Relaxed structures from a DFT study of interstitial Ni at the 90° Shockley partial in Si (Fd-3m)

They can include metastable forms and reference structures, such as a clean host or a free molecule. Learned potentials proposed many of the starting structures, and made any amorphous part.

The defect in the dipole's cell (NiSi576), relaxed in r2SCAN:
577
Lattice="18.8433 -18.9121 -0.0004 21.0148 18.9121 -0.0003 0 0 15.3992" pbc="T T T"
Si 16.427 -13.026 0.029
Si 23.08 -12.994 0.042
Si 18.647 -12.224 0.028
Si 25.253 -12.159 0.04
Si 11.922 -9.863 0.024
Si 7.475 -6.656 0.047
Si 9.706 -5.79 0.043
Si 26.251 9.06 0.005
Si 15.201 9.818 0.001
Si 21.785 9.846 0.001
Si 28.491 9.857 0.034
Si 21.756 12.206 0.032
Si 17.343 12.986 0.037
Si 23.971 12.996 0.041
Si 21.006 -16.156 0.084
Si 16.521 -15.391 0.052
Si 9.698 -3.374 0.062
Si 31.773 -2.878 0.136
Si 5.069 -2.75 0.097
Si 37.805 -0.411 0.055
Si 35.466 0.361 0.114
Si 35.303 2.749 0.108
Si 8.647 2.897 0.126
Si 30.653 3.407 0.113
Si 4.338 3.566 0.092
Si 30.681 5.81 0.069
Si 32.922 6.644 0.05
Si 15.175 12.147 0.055
Si 17.253 15.337 0.089
Si 23.874 15.355 0.075
Si 19.417 16.159 0.064
Si 4.739 -0.395 0.245
Si 2.48 0.4 0.165
Si 9.094 0.619 0.525
Si 31.177 -0.631 0.574
Si 11.361 0.627 1.425
Si 28.959 -0.649 1.539
Si 15.742 -0.4 1.701
Si 19.892 -3.55 1.846
Si 26.398 -3.614 1.848
Si 13.15 -3.479 1.824
Si 28.603 -2.935 1.84
Si 15.449 -2.747 1.827
Si 22.124 -2.743 1.849
Si 22.353 -0.39 1.815
Si 18.005 0.387 1.772
Si 24.583 0.418 1.802
Si 18.281 2.736 1.83
Si 11.774 2.91 1.787
Si 20.516 3.543 1.848
Si 13.988 3.595 1.811
Si 21.936 -9.857 1.921
Si 15.289 -9.849 1.922
Si 28.518 -9.798 1.879
Si 17.52 -9.064 1.915
Si 24.132 -9.05 1.918
Si 30.733 -6.791 1.883
Si 17.555 -6.7 1.88
Si 24.15 -6.709 1.885
Si 13.085 -5.861 1.877
Si 19.787 -5.909 1.879
Si 26.353 -5.946 1.87
Si 24.934 2.759 1.868
Si 27.223 3.516 1.895
Si 14.05 5.934 1.853
Si 20.627 5.902 1.879
Si 27.314 5.886 1.916
Si 16.258 6.693 1.878
Si 22.859 6.697 1.891
Si 9.684 6.799 1.868
Si 16.283 9.035 1.919
Si 22.898 9.059 1.921
Si 11.901 9.806 1.881
Si 18.478 9.843 1.92
Si 25.128 9.848 1.934
Si 17.672 -16.16 1.982
Si 19.874 -15.364 1.995
Si 13.074 -13.011 1.981
Si 19.771 -13.008 1.958
Si 15.307 -12.22 1.952
Si 21.97 -12.21 1.958
Si 10.81 -9.032 1.954
Si 10.827 -6.626 1.955
Si 32.911 -5.986 1.974
Si 6.321 -5.888 1.976
Si 32.848 -3.654 2.046
Si 6.25 -3.516 2.007
Si 34.978 -2.777 2.017
Si 8.47 -2.65 2.022
Si 1.354 -0.408 2.045
Si 38.921 0.386 1.997
Si 31.931 2.672 2.036
Si 5.44 2.768 2.025
Si 34.151 3.538 2.016
Si 7.567 3.661 2.038
Si 7.506 5.992 1.971
Si 29.574 6.642 1.983
Si 29.601 9.041 1.967
Si 18.444 12.196 1.954
Si 25.109 12.217 1.96
Si 20.637 13.003 1.956
Si 20.533 15.362 1.988
Si 22.73 16.151 1.999
Si 34.549 -0.44 2.134
Si 5.815 0.422 2.187
Si 8.092 -0.312 2.382
Si 32.279 0.331 2.37
Si 12.376 -0.307 3.421
Si 28.011 0.311 3.518
Si 14.669 0.403 3.602
Si 12.028 -2.649 3.741
Si 19.06 -0.405 3.718
Si 25.723 -0.4 3.658
Si 21.304 0.407 3.742
Si 14.992 2.748 3.73
Si 10.773 3.759 3.738
Si 18.634 -9.848 3.845
Si 25.222 -9.827 3.847
Si 14.166 -9.054 3.845
Si 20.849 -9.055 3.842
Si 27.42 -9.052 3.808
Si 14.197 -6.673 3.808
Si 20.88 -6.696 3.809
Si 27.422 -6.733 3.798
Si 29.642 -6.055 3.801
Si 16.451 -5.908 3.801
Si 23.094 -5.893 3.807
Si 29.642 -3.751 3.779
Si 16.548 -3.545 3.761
Si 23.192 -3.537 3.778
Si 18.809 -2.758 3.769
Si 25.411 -2.747 3.765
Si 28.379 2.659 3.781
Si 21.591 2.757 3.779
Si 17.217 3.53 3.758
Si 23.847 3.555 3.795
Si 17.322 5.884 3.797
Si 23.959 5.916 3.82
Si 10.778 6.064 3.782
Si 12.997 6.74 3.784
Si 19.536 6.69 3.807
Si 26.21 6.691 3.84
Si 19.573 9.047 3.838
Si 13 9.06 3.808
Si 15.198 9.831 3.844
Si 21.785 9.847 3.847
Si 21.003 -16.156 3.923
Si 16.547 -15.357 3.907
Si 16.45 -12.997 3.881
Si 23.078 -12.996 3.888
Si 18.665 -12.209 3.879
Si 25.251 -12.161 3.889
Si 11.924 -9.846 3.882
Si 7.476 -6.653 3.899
Si 9.707 -5.79 3.892
Si 9.7 -3.374 3.911
Si 5.072 -2.748 3.939
Si 35.345 2.757 3.928
Si 30.714 3.379 3.939
Si 4.336 3.564 3.936
Si 30.707 5.797 3.909
Si 32.937 6.67 3.9
Si 26.249 9.067 3.862
Si 28.49 9.863 3.89
Si 15.168 12.166 3.89
Si 21.757 12.208 3.873
Si 17.344 12.991 3.882
Si 23.971 12.999 3.886
Si 17.246 15.343 3.926
Si 23.877 15.359 3.916
Si 19.419 16.157 3.921
Si 31.77 -2.881 3.986
Si 37.925 -0.4 3.972
Si 2.465 0.397 3.972
Si 35.661 0.396 4.006
Si 8.648 2.898 3.975
Si 4.729 -0.394 4.069
Si 31.319 -0.601 4.403
Si 9.097 0.62 4.372
Si 11.361 0.628 5.274
Si 29.065 -0.613 5.354
Si 15.736 -0.4 5.558
Si 22.413 -0.389 5.647
Si 17.995 0.39 5.635
Si 24.677 0.403 5.611
Si 11.773 2.911 5.639
Si 28.52 -9.796 5.73
Si 30.74 -6.785 5.735
Si 17.56 -6.695 5.731
Si 24.166 -6.694 5.736
Si 13.085 -5.857 5.729
Si 19.793 -5.904 5.731
Si 26.372 -5.924 5.72
Si 26.435 -3.586 5.693
Si 13.148 -3.477 5.676
Si 19.9 -3.545 5.699
Si 28.65 -2.897 5.684
Si 15.448 -2.746 5.679
Si 22.135 -2.738 5.7
Si 18.276 2.738 5.685
Si 24.968 2.75 5.704
Si 20.51 3.546 5.704
Si 27.269 3.486 5.715
Si 13.986 3.597 5.664
Si 14.048 5.937 5.707
Si 20.624 5.903 5.731
Si 16.257 6.694 5.723
Si 22.854 6.702 5.745
Si 9.684 6.8 5.719
Si 11.904 9.811 5.733
Si 17.703 -16.142 5.833
Si 19.898 -15.349 5.843
Si 13.089 -13.015 5.82
Si 19.789 -12.994 5.808
Si 15.318 -12.212 5.803
Si 21.985 -12.198 5.809
Si 15.294 -9.841 5.773
Si 21.948 -9.844 5.772
Si 17.526 -9.058 5.767
Si 10.811 -9.022 5.808
Si 24.144 -9.037 5.768
Si 10.826 -6.619 5.808
Si 32.921 -5.982 5.822
Si 6.319 -5.882 5.825
Si 34.181 3.526 5.845
Si 27.333 5.867 5.751
Si 7.505 5.993 5.82
Si 29.593 6.629 5.823
Si 16.284 9.036 5.759
Si 29.608 9.035 5.814
Si 22.896 9.064 5.771
Si 18.48 9.842 5.765
Si 25.125 9.855 5.786
Si 18.452 12.194 5.795
Si 25.107 12.223 5.809
Si 20.647 12.995 5.802
Si 20.551 15.35 5.83
Si 22.745 16.149 5.846
Si 32.864 -3.649 5.891
Si 6.25 -3.511 5.855
Si 34.999 -2.768 5.859
Si 8.47 -2.649 5.87
Si 1.438 -0.401 5.903
Si 39.057 0.413 5.86
Si 31.963 2.65 5.89
Si 5.44 2.768 5.87
Si 7.567 3.662 5.885
Si 34.631 -0.42 5.966
Si 5.806 0.421 6.023
Si 8.086 -0.311 6.223
Si 32.355 0.312 6.263
Si 12.368 -0.307 7.273
Si 28.085 0.319 7.368
Si 25.781 -0.394 7.505
Si 14.659 0.403 7.454
Si 27.434 -6.72 7.649
Si 29.666 -3.732 7.632
Si 16.553 -3.542 7.611
Si 23.213 -3.527 7.626
Si 18.815 -2.755 7.619
Si 25.439 -2.735 7.614
Si 12.024 -2.649 7.592
Si 19.088 -0.404 7.562
Si 21.348 0.403 7.579
Si 14.99 2.746 7.581
Si 28.406 2.666 7.63
Si 21.605 2.755 7.622
Si 17.212 3.535 7.61
Si 23.865 3.546 7.631
Si 10.77 3.76 7.589
Si 17.319 5.891 7.647
Si 10.776 6.066 7.633
Si 12.993 6.749 7.638
Si 16.467 -12.984 7.73
Si 23.086 -12.988 7.741
Si 18.68 -12.198 7.729
Si 25.258 -12.153 7.74
Si 11.93 -9.848 7.728
Si 18.644 -9.839 7.696
Si 25.23 -9.819 7.698
Si 14.17 -9.049 7.695
Si 20.859 -9.046 7.693
Si 27.427 -9.041 7.659
Si 7.473 -6.651 7.746
Si 14.199 -6.669 7.658
Si 20.892 -6.688 7.66
Si 29.653 -6.038 7.652
Si 16.454 -5.904 7.651
Si 23.107 -5.883 7.658
Si 9.704 -5.786 7.744
Si 23.965 5.909 7.663
Si 19.534 6.692 7.657
Si 26.217 6.681 7.675
Si 32.952 6.666 7.744
Si 19.573 9.048 7.687
Si 12.998 9.072 7.664
Si 26.251 9.061 7.704
Si 15.204 9.821 7.688
Si 21.786 9.847 7.698
Si 28.49 9.864 7.732
Si 15.186 12.15 7.727
Si 21.761 12.205 7.724
Si 17.36 12.983 7.724
Si 23.974 12.998 7.738
Si 21.02 -16.15 7.774
Si 16.575 -15.341 7.756
Si 9.695 -3.37 7.763
Si 31.806 -2.893 7.846
Si 5.076 -2.747 7.791
Si 38.03 -0.396 7.788
Si 2.513 0.407 7.836
Si 35.809 0.421 7.77
Si 35.383 2.765 7.758
Si 8.643 2.899 7.826
Si 30.746 3.376 7.788
Si 4.349 3.572 7.787
Si 30.722 5.795 7.757
Si 17.278 15.333 7.757
Si 23.882 15.357 7.768
Si 19.448 16.151 7.758
Si 4.759 -0.39 7.929
Si 9.082 0.62 8.223
Si 31.404 -0.617 8.31
Si 11.351 0.627 9.125
Si 29.137 -0.59 9.228
Si 15.739 -0.4 9.401
Si 26.459 -3.57 9.546
Si 13.148 -3.477 9.526
Si 19.909 -3.541 9.547
Si 28.675 -2.865 9.536
Si 15.447 -2.746 9.528
Si 22.149 -2.734 9.548
Si 22.442 -0.387 9.497
Si 18.001 0.39 9.471
Si 24.719 0.4 9.464
Si 18.281 2.739 9.53
Si 24.973 2.751 9.549
Si 11.769 2.908 9.488
Si 20.516 3.546 9.547
Si 13.984 3.595 9.512
Si 15.3 -9.835 9.623
Si 21.954 -9.838 9.623
Si 28.524 -9.785 9.583
Si 17.532 -9.053 9.616
Si 24.15 -9.028 9.619
Si 30.743 -6.751 9.598
Si 17.564 -6.691 9.581
Si 24.178 -6.684 9.587
Si 13.084 -5.858 9.579
Si 19.798 -5.9 9.58
Si 26.386 -5.909 9.572
Si 27.268 3.493 9.553
Si 14.048 5.934 9.554
Si 20.627 5.904 9.579
Si 27.33 5.871 9.594
Si 16.255 6.698 9.576
Si 22.859 6.698 9.59
Si 9.686 6.808 9.571
Si 16.283 9.041 9.614
Si 22.897 9.061 9.62
Si 11.902 9.836 9.591
Si 18.482 9.838 9.615
Si 25.127 9.848 9.633
Si 18.456 12.187 9.643
Si 17.725 -16.143 9.678
Si 19.913 -15.344 9.693
Si 13.108 -13.008 9.666
Si 19.792 -12.989 9.662
Si 15.33 -12.203 9.652
Si 21.989 -12.192 9.661
Si 10.811 -9.025 9.653
Si 10.826 -6.621 9.656
Si 32.948 -6.011 9.661
Si 6.318 -5.885 9.677
Si 32.923 -3.692 9.721
Si 6.247 -3.512 9.709
Si 35.043 -2.776 9.682
Si 8.467 -2.648 9.724
Si 34.824 -0.405 9.687
Si 39.096 0.415 9.708
Si 32.01 2.664 9.741
Si 5.439 2.772 9.727
Si 34.217 3.536 9.681
Si 7.567 3.665 9.74
Si 7.509 5.998 9.673
Si 29.586 6.639 9.657
Si 29.605 9.041 9.656
Si 25.107 12.219 9.661
Si 20.651 12.992 9.653
Si 20.558 15.346 9.679
Si 22.75 16.149 9.697
Si 1.463 -0.399 9.753
Si 5.805 0.423 9.893
Si 32.62 0.36 10.023
Si 8.084 -0.31 10.085
Si 12.37 -0.306 11.12
Si 28.153 0.333 11.256
Si 14.664 0.403 11.3
Si 12.024 -2.649 11.441
Si 19.079 -0.405 11.401
Si 25.824 -0.396 11.368
Si 21.334 0.404 11.41
Si 14.992 2.747 11.428
Si 10.771 3.759 11.439
Si 18.641 -9.842 11.547
Si 25.241 -9.804 11.549
Si 14.166 -9.056 11.544
Si 20.857 -9.046 11.543
Si 27.44 -9.014 11.51
Si 14.197 -6.674 11.508
Si 20.891 -6.688 11.509
Si 27.461 -6.682 11.503
Si 16.451 -5.908 11.5
Si 23.108 -5.881 11.507
Si 29.675 -5.946 11.514
Si 29.707 -3.606 11.51
Si 16.551 -3.545 11.458
Si 23.22 -3.524 11.476
Si 18.812 -2.756 11.463
Si 25.451 -2.733 11.468
Si 28.398 2.688 11.471
Si 21.604 2.755 11.467
Si 17.215 3.534 11.456
Si 23.865 3.546 11.476
Si 17.321 5.89 11.496
Si 23.966 5.909 11.511
Si 10.778 6.065 11.482
Si 12.996 6.743 11.483
Si 19.536 6.693 11.507
Si 26.218 6.679 11.524
Si 13.002 9.064 11.506
Si 19.572 9.05 11.54
Si 15.203 9.828 11.547
Si 21.786 9.846 11.549
Si 21.011 -16.151 11.634
Si 16.593 -15.345 11.596
Si 16.459 -12.991 11.582
Si 23.088 -12.984 11.593
Si 18.674 -12.2 11.583
Si 25.261 -12.143 11.591
Si 11.928 -9.851 11.575
Si 7.474 -6.654 11.597
Si 9.705 -5.789 11.593
Si 9.696 -3.372 11.613
Si 5.071 -2.748 11.647
Si 38.072 -0.407 11.631
Si 35.871 0.39 11.588
Si 35.419 2.737 11.578
Si 30.72 3.404 11.602
Si 4.343 3.573 11.643
Si 30.709 5.811 11.585
Si 32.938 6.662 11.579
Si 26.252 9.059 11.554
Si 28.49 9.86 11.582
Si 15.181 12.16 11.597
Si 21.758 12.205 11.579
Si 17.363 12.974 11.572
Si 23.971 12.997 11.59
Si 17.28 15.318 11.602
Si 23.876 15.357 11.624
Si 19.452 16.142 11.608
Si 31.908 -2.892 11.662
Si 2.481 0.402 11.716
Si 8.645 2.898 11.677
Si 4.739 -0.392 11.795
Si 32.424 -0.655 12.146
Si 9.089 0.619 12.077
Si 11.357 0.627 12.975
Si 15.741 -0.4 13.249
Si 34.552 -0.538 13.26
Si 22.407 -0.391 13.327
Si 28.919 -0.444 13.322
Si 18.003 0.39 13.318
Si 24.67 0.401 13.288
Si 11.773 2.909 13.337
Si 28.52 -9.795 13.428
Si 30.737 -6.778 13.43
Si 17.55 -6.711 13.429
Si 24.177 -6.679 13.436
Si 13.084 -5.859 13.427
Si 19.785 -5.913 13.427
Si 26.386 -5.894 13.424
Si 19.896 -3.551 13.391
Si 13.148 -3.478 13.374
Si 26.471 -3.549 13.406
Si 28.685 -2.797 13.434
Si 15.448 -2.746 13.376
Si 22.133 -2.742 13.39
Si 18.281 2.739 13.378
Si 24.963 2.748 13.398
Si 20.516 3.544 13.394
Si 27.26 3.489 13.411
Si 13.987 3.594 13.361
Si 14.05 5.934 13.403
Si 20.627 5.903 13.428
Si 27.328 5.867 13.448
Si 16.258 6.696 13.426
Si 22.859 6.698 13.439
Si 9.684 6.801 13.417
Si 11.901 9.816 13.426
Si 17.694 -16.153 13.539
Si 19.784 -12.997 13.513
Si 15.276 -12.265 13.5
Si 21.983 -12.197 13.511
Si 15.271 -9.878 13.472
Si 21.951 -9.841 13.472
Si 17.508 -9.08 13.465
Si 10.81 -9.03 13.502
Si 24.149 -9.026 13.468
Si 10.826 -6.624 13.505
Si 32.926 -6.011 13.541
Si 6.318 -5.886 13.527
Si 35.038 -2.827 13.54
Si 34.195 3.447 13.485
Si 34.037 5.835 13.514
Si 7.506 5.994 13.521
Si 29.587 6.63 13.511
Si 16.283 9.038 13.467
Si 29.604 9.034 13.507
Si 22.897 9.061 13.471
Si 18.479 9.844 13.47
Si 25.127 9.848 13.483
Si 18.447 12.197 13.505
Si 25.107 12.218 13.511
Si 20.644 12.993 13.509
Si 20.542 15.347 13.541
Si 19.891 -15.353 13.552
Si 32.89 -3.688 13.612
Si 6.247 -3.514 13.56
Si 8.468 -2.649 13.574
Si 1.411 -0.406 13.639
Si 39.014 0.401 13.604
Si 31.759 2.587 13.603
Si 5.438 2.768 13.578
Si 7.566 3.662 13.589
Si 22.736 16.147 13.556
Si 5.805 0.421 13.745
Si 31.117 0.308 13.798
Si 8.085 -0.312 13.935
Ni 33.811 1.397 14.263
Si 12.374 -0.307 14.97
Si 14.667 0.402 15.149
Si 19.077 -0.406 15.25
Si 27.809 0.365 15.199
Si 27.423 -6.73 15.347
Si 29.641 -6.055 15.348
Si 16.449 -5.911 15.348
Si 29.65 -3.751 15.344
Si 16.55 -3.546 15.307
Si 23.185 -3.543 15.324
Si 18.811 -2.758 15.312
Si 25.4 -2.751 15.319
Si 12.027 -2.649 15.291
Si 25.596 -0.397 15.268
Si 21.331 0.403 15.262
Si 14.994 2.746 15.278
Si 21.6 2.754 15.318
Si 17.217 3.533 15.307
Si 23.859 3.547 15.327
Si 10.772 3.759 15.288
Si 17.322 5.889 15.347
Si 10.777 6.064 15.33
Si 12.995 6.742 15.331
Si 18.625 -9.861 15.394
Si 25.224 -9.825 15.397
Si 14.161 -9.063 15.392
Si 20.842 -9.062 15.39
Si 27.42 -9.049 15.356
Si 14.195 -6.679 15.355
Si 20.875 -6.703 15.357
Si 23.088 -5.897 15.355
Si 28.316 2.688 15.376
Si 23.964 5.909 15.361
Si 19.537 6.692 15.357
Si 26.216 6.681 15.377
Si 19.572 9.049 15.391
Si 12.998 9.063 15.354
